First-principles data

## Hf$_{2}$Rh$_{2}$Au (P4/mbm, no. 127)
MACE-MPA-0 (machine-learned potential) results
E$_{form}$: -0.78 eV atom⁻¹

## RuIr$_{2}$Co$_{9}$ (P-6m2, no. 187)
DFT (PBEsol) results
unit cell dimension a: 2.573 angstrom
c-axis lattice parameter: 24.07 angstrom

## ordered Mg$_{0.125}$Zn$_{0.875}$S$_{0.625}$Se$_{0.375}$ (Cm, no. 8)
r2SCAN meta-GGA results
unit cell dimension a: 26.42 angstrom
length of lattice vector b: 3.907 angstrom
c-axis lattice parameter: 6.769 angstrom

## Fr$_{4}$HfTe$_{4}$ (110) (I-42m, no. 121), film 16.4 angstroms in thickness
MS0 results
ionization potential (IP): 4.01 eV

## Ca$_{4}$Bi$_{2}$AsPO$_{12}$ (Cm, no. 8)
DFT (PBEsol) results
ε$_{∞}$ (isotropic average): 3.770
orientationally averaged refractive index in the long-wavelength limit: 1.942

## Sr$_{3}$Cu$_{2}$Ge$_{3}$ (001) (Cmcm, no. 63), film 7.9 angstroms in thickness
DFT (PBEsol) results
near-Fermi-level density of states (DOS, window half-width ≈ 0.2 eV): 0.943 states/eV per atom

## Cu$_{2}$Ag$_{4}$Au$_{2}$Al (Cm, no. 8)
r2SCAN meta-GGA results
V/N: 15.8 Å3/atom

## Sc3ZnO (Pm-3m), neutral Sc-on-Zn antisite, 40-atom cell, from the pure elements
MACE-MPA-0 (machine-learned potential) results
defect formation energy: 1.95 eV

## InAl3B2As6 (P1)
vdW-DF3-opt1 results
remark: doubtful: the k-points may have missed a band edge, or a crossing of bands
computed energy separation between the highest filled and lowest empty states: 0.026 eV

## ordered Sn$_{0.8}$Ge$_{0.2}$Te (100) (I4, no. 79), film 4.9 angstroms in thickness
HSE12 results
remark: doubtful: the k-mesh, or the interpolation on it, may be too coarse
computed direct band gap: 1.105 eV

## BaOsF$_{6}$ (R-3m, no. 166)
r2SCAN+D3(BJ)-ATM results
largest local magnetic moment (spin contribution): 1.209 μ_B

## ordered Zr$_{0.5}$Ti$_{0.5}$NbN$_{2}$ (P3m1, no. 156), neutral Ti vacancy, pure-element reservoirs, 32-atom supercell
r2SCAN meta-GGA results
defect formation energy: 3.89 eV

## YInBi2 (P4/mmm), (110) surface, 11.8 Å film
r2SCAN+rVV10 results
vacuum work function: 3.87 eV

## TiCo$_{3}$ (P6$_{3}$/mmc, no. 194)
DFT-LDA results
magnetization M: 0.17 μ_B/atom

## Rb$_{2}$Sb$_{2}$Al$_{2}$O$_{7}$ (P-3m1, no. 164), N atom occupying an O lattice site (5-fold site), 1 out of 14
LAK results
net spin magnetisation per cell: 1 μ_B
largest local magnetic moment (spin contribution): 0.596 μ_B

## WReS4, Se substituting for S (site 3 of 4) in a sheet, 1 in 24
DFT-LDA results
remark: doubtful
vacuum work function: 5.89 eV

## RuIr$_{5}$ (Cmmm, no. 65)
DFT (PBEsol) results
V/N: 13.9 Å3/atom

## L12 Ag$_{3}$In, Nb atom occupying an Ag lattice site, 1 out of 24
DFT (PBEsol) results
near-Fermi-level density of states (DOS, window half-width ≈ 0.4 eV): 0.325 states/eV per atom

## FeCo2Al8 (Immm)
MACE-MPA-0 (machine-learned potential) results
remark: not the ground state; without LO-TO splitting
highest Γ-point phonon frequency: 387 cm⁻¹

## ZrTaC2 (P4/nmm), (100) surface, 8.0 Å film
HSE06 hybrid DFT results
computed band-gap energy: 0.00 eV

## InGa2N2As (Imm2), (010) surface, 5.4 Å film
DFT (PBEsol) results
surface energy: 0.95 J m⁻²

## AgInSn$_{3}$ (001) (C2/m, no. 12), film 11.6 angstroms in thickness
HISS results
near-Fermi-level density of states (DOS, window half-width ≈ 0.2 eV): 0.328 states/eV per atom

## YbIn$_{2}$O$_{4}$ (R-3m, no. 166)
HSE06 hybrid DFT results
remark: 4f levels left out
computed band-gap energy: 1.91 eV

## D024 TiPt$_{3}$ (0001), film 11.2 angstroms in thickness
HSEsol results
remark: doubtful: it includes the strain energy of another functional's geometry
surface energy: 2.32 J m⁻²

## Ti$_{3}$MoRu$_{2}$ (P4/mmm, no. 123), Fe atom occupying a Ru lattice site, 1 out of 8
DFT-LDA results
near-Fermi-level density of states (DOS, window half-width ≈ 0.4 eV): 0.701 states/eV per atom

## ordered GaP$_{0.25}$As$_{0.25}$Sb$_{0.5}$ (R3m, no. 160), neutral antisite As on the Ga sublattice (next to 3 P and 1 Sb), pure-element reservoirs, 32-atom supercell
SCAN+rVV10 results
remark: doubtful: it includes the strain energy of another functional's geometry
defect formation energy: 1.70 eV

## Sc$_{2}$GaAl$_{3}$N$_{6}$ (P3m1, no. 156), neutral Sc vacancy (site 1 of 2), 48-atom supercell
r2SCAN-L results
remark: doubtful: the moment doesn't fit the electron count, so bands are partly filled on this k-mesh
net spin magnetisation per cell: 2.164 μ_B
largest local magnetic moment (spin contribution): 0.212 μ_B

## Ni$_{5}$Si (Pmmn, no. 59), neutral B in an interstitial position, 24-atom supercell
r2SCAN meta-GGA results
remark: doubtful
net spin magnetisation per cell: 2.753 μ_B

## SrCa2Au3 (P4/mmm), (110) surface, 12.9 Å film
MS1 results
near-Fermi-level density of states (DOS, window half-width ≈ 0.2 eV): 0.701 states/eV per atom

## rock-salt AgBr (Fm-3m), (001) surface, 14.2 Å film
DFT-LDA results
remark: doubtful: it includes the strain energy of another functional's geometry
surface energy: 0.34 J m⁻²

## Rh2CuAl (Fm-3m), Zn substituting for Cu, 1 in 8
HSE06 hybrid DFT results
substitution energy E$_{sub}$: -1.42 eV

## Pd$_{12}$AgSn$_{3}$ (P4/mmm, no. 123), In atom occupying a Sn lattice site (site 1 of 2), 1 out of 6
DFT (PBEsol) results
near-Fermi-level density of states (DOS, window half-width ≈ 0.4 eV): 0.735 states/eV per atom